DFT results

When SSeSn$_{2}$ (space group P2$_{1}$/m, monoclinic) is calculated with vdW-DF-cx, the theoretical minimum direct band gap is 0.850 eV.
When the point defect Cl$_{\mathrm{O}}$ in calcite (CCaO$_{3}$) (1 in 24) is calculated with AM05, the cell spin magnetic moment is 1 μB and the maximum local spin moment is 0.346 μB.
We ran rigid-ion Morse (force field) on Sn6SiGeO16 (space group Immm) and found that its bulk modulus B$_{0}$ is 231 GPa.
When Sn substituting for Sb (site 1 of 2) in Ga3AsSb2 (space group P3m1) (under +3% of biaxial strain in the (0001) plane ({111} on the underlying cubic axes), 1 in 8) is calculated with LDA, the substitution energy E$_{sub}$ is 0.6 eV.
We ran PBE+D3(BJ) on Ga$_{2}$SeTe (space group P$\bar{6}$m2, hexagonal) and found that its a-axis length is 3.940 Å and its c-axis lattice parameter is 16.20 Å.
When the (010) surface plane of AlH$_{3}$ (space group Pnnm, orthorhombic) (11.1 Å film) is calculated with GGA-PBE, the ionization energy is 6.2 eV.
When a neutral N vacancy (next to 5 Ti and 1 Zr) in ZrTi4N5 (space group I4/m) (30-atom cell, from the pure elements) is calculated with SevenNet-l3i5 (machine-learned potential), the formation energy is 3.0 eV.
We ran GGA-PBEsol on the point defect Pb$_{\mathrm{In}}$ (site 3 of 3) in As$_{5}$Ga$_{3}$In$_{3}$P (space group R3, rhombohedral) (1 in 12) (remark: doubtful) and found that its substitution energy E$_{sub}$ is 1.2 eV.
When a freestanding sheet of In$_{2}$SSe (space group R3m, rhombohedral) (2 layers) is calculated with PBE+D3(BJ), the average electron effective mass is 0.19 m0.
When the (11$\bar{2}$0) surface plane of α-MnTe (space group P6$_{3}$/mmc, hexagonal) (4.2 Å film) is calculated with GGA-PBE (remark: not the ground state), the total magnetic moment per atom is 2.3 μB/atom.
We ran HSE06@PBE on the (11$\bar{2}$0) surface plane of Al$_{2}$AsSb (space group R3m, rhombohedral) (4.2 Å film) and found that its theoretical minimum direct band gap is 2.459 eV.
When the (110) surface plane of CoFe$_{2}$Ni (space group P4/mmm, tetragonal) (4.1 Å film) is calculated with LDA, the total magnetic moment per atom is 2.0 μB/atom.
When the point defect N$_{\mathrm{S}}$ (site 2 of 4) in PtS$_{4}$Sn (space group P3m1, trigonal) (25% N) is calculated with PBE+D3(BJ), the a-axis length is 3.474 Å, the c-axis lattice parameter is 9.720 Å, the average nearest-neighbor distance at the 3-coordinate dopant site is 2.158 Å and the atomic volume change ΔΩ/Ω$_{0}$ is -17.29 %.
We ran HSE06@PBE on the (100) surface of ZrO2 (space group P42/nmc) (7.2 Å film) and found that its theoretical band gap is 5.4 eV. Measurements on bulk ZrO2 (tetragonal, P42/nmc) find a band gap of 5.78 eV (direct).
When Co$_{6}$TaTi (space group P4/mmm, tetragonal) is calculated with GGA-PBE, the N(E) within ~0.4 eV of E$_{F}$ is 1.051 states/eV per atom, the spin polarization near E$_{F}$ is -55.02 % and the maximum local spin moment is 1.073 μB.
When the point defect Mg$_{\mathrm{Al}}$ (site 3 of 5) in Al$_{5}$GaP$_{4}$Sb$_{2}$ (space group Cm, monoclinic) (10% Mg) is calculated with r²SCAN, the a-axis length is 21.27 Å, the cell parameter along the b axis is 3.910 Å, the c-axis lattice parameter is 6.717 Å, the average nearest-neighbor distance at the 4-coordinate dopant site is 2.619 Å and the atomic volume change ΔΩ/Ω$_{0}$ is 0.336 %.